BaAl5(11-21) [#191] / r²SCAN+rVV10 / specific surface energy: 0.89 J/m²
Ba2CaPd3O6(011) [#69] / r²SCAN / specific surface energy: 1.10 J/m²